Calculated properties

According to r2SCAN meta-GGA, a (100) slab of SrPt2 [#227] has a work function of 3.02 eV.